Q: What does r2SCAN meta-GGA give for Ag4 In2 Mg3 (space group P-3m1, trigonal)?
A: The avg. Bader vol. (Mg) is 6.6 Å3, the avg. Bader vol. (Ag) is 25.3 Å3 and the avg. Bader vol. (In) is 24.6 Å3.

Task: estimate the HSE06 hybrid DFT result for SrAgSbTe3 (space group P21/m).
Answer: theoretical energy band gap 1.1 eV

Q: What does HSE06 hybrid DFT give for F1 Mn1 O4 P1 (space group P-1, triclinic)?
A: The maximum absolute local magnetic moment on Mn (atomic-sphere integration) is 2.58 Bohr magnetons.

Q: What does r2SCAN meta-GGA give for Ga1 La1 Si2 (space group P-3m1, trigonal)?
A: The spectral position of the reflectivity minimum is 500 nm and the reflectance at the dip is 46 %.

Q: What does r2SCAN shifted to the HSE06 gap give for Ir1 Li1 O6 Sr3 (space group C2/c, monoclinic)?
A: The n(0) is 2.32, the ε∞ is 5.38, the 589 nm refractive index is 2.44, the Δn (long-wavelength limit) is 0.102, the birefringence at 589 nm is 1.884 and the photon energy at which the direct absorption coefficient reaches 1 μm⁻¹ is 1.60 eV.

Task: estimate the HSE06 hybrid DFT result for H6 N4 O4 Pt1 (space group C2/m, monoclinic).
Answer: theoretical energy band gap 3.8 eV

Q: What does r2SCAN+rVV10 give for Bi2 Ce1 Li1 (space group P4/nmm, tetragonal)?
A: The mean Bader charge on lithium atoms is 0.85 e, the mean Bader charge on cerium atoms is 1.45 e and the mean Bader charge on bismuth atoms is -1.15 e.

Task: estimate the r2SCAN meta-GGA result for Pd7InSn2 (space group I4/mmm).
Answer: density of states at the Fermi energy including spin-orbit interaction 0.35 per eV per atom